First-principles data

crystal	symmetry	functional	remark	enthalpy of formation [eV/atom]
Ti$_{3}$NiS$_{6}$	R-3, No. 148	DFT (PBEsol)	-	-1.32
Pt$_{2}$Ge	Pnma, No. 62	PET-OMat-S (machine-learned potential)	-	-0.35
ZrAuCuNi3	R3m	SevenNet-0 (machine-learned potential)	-	-0.38
V3Ru3Ga2	R3m	PET-OMAD-S (machine-learned potential)	-	-0.35
TaNb$_{5}$W$_{4}$Mo$_{4}$	Amm2, No. 38	PET-MAD-S 1.6 (machine-learned potential)	-	-0.04
Sn$_{2}$TiO$_{4}$	P4$_{2}$/mbc, No. 135	r2SCAN+D3(BJ)	-	-2.23
WIrRh	P2$_{1}$/m, No. 11	HSE06 hybrid DFT	doubtful: it includes the strain energy of another functional's geometry	-0.32
Sr₂SnRuO₆	C2/m, monoclinic	r2SCAN meta-GGA	-	-2.25
NbMo2	Fd-3m	rSCAN	doubtful: it includes the strain energy of another functional's geometry	0.09
Pb2Ti4O9ClF	Cm	DFT-LDA	-	-3.01
Pb₁₀TeSSe₈	P-1	MS0	doubtful: it includes the strain energy of another functional's geometry	-0.49
Pb$_{4}$SeS$_{2}$	C2/m, No. 12	HSE06 hybrid DFT	-	-0.34
Mg$_{3}$Y$_{3}$Pd$_{2}$Au	P-62m, No. 189	r2SCAN-L	doubtful: it includes the strain energy of another functional's geometry	-0.66
ZrPd$_{5}$Ag$_{2}$	I4/mmm, No. 139	DFT (PBEsol)	-	-0.46
Hf$_{2}$Mn$_{3}$Fe	P6$_{3}$/mmc, No. 194	PET-OMat-S (machine-learned potential)	-	-0.31
V$_{3}$WB$_{8}$	P6/mmm, No. 191	RPA@r2SCAN	-	-0.56